First-principles data

Formula	Symmetry	Case	Theory	Result	measured
ilmenite-type sodium metaniobate	#148	-	PBEsol	G 40 GPa; Young's modulus E 103 GPa	-
Zn2Ta2NF11	C2/c	-	HSE06	net spin moment 0.00 Bohr magnetons per atom	-
Y13BaK12SbS25	#146	neutral vacancy on the S sublattice, S-rich	r2SCAN	defect formation energy 5.18 eV	-
Cr2GeC (chromium germanium carbide)	#166	-	r2SCAN	compression modulus 133 GPa	Cr2GeC (P63/mmc): bulk modulus = 169 GPa (anvil cell compression)
Pb3Rh4La2	#64	-	r2SCAN+rVV10	atomic volume 21.4 A^3/atom	-
Hg(NO3)2	P42/nmc	(001) surface	HSE06, with the vacuum from r2SCAN+rVV10	HSE06 depth of the valence band maximum below the vacuum level 9.20 eV; HSE06 electron affinity of the most stable surface 5.24 eV	-
Mo8Si15S	#99	-	r2SCAN	atomic volume 13.4 A^3/atom	-
TcHg10SiSe4S8	#1	-	r2SCAN+rVV10	atomic volume 25.6 A^3/atom	-
CsHfAsSe	P21/m	-	HSE06	calculated direct band gap 0.90 eV; calculated electronic band gap Eg with SOC included 0.73 eV	-
La24BaAs23	#139	-	r2SCAN+rVV10	formation energy -1.45 eV per atom	-
CdCu2SiS4	#62	-	r2SCAN+rVV10	density ρ 4.30 g/cc; energy above the lowest-energy combination of other phases 31 meV atom⁻¹; cohesive energy 3.95 eV per atom	CdCu2SiS4 (orthorhombic, Pmn21): density = 4.27 g/cm³ (X-ray density)
NbAlO3	#8	-	HSE06	calculated direct band gap 2.38 eV; calculated electronic band gap Eg with SOC included 2.30 eV	-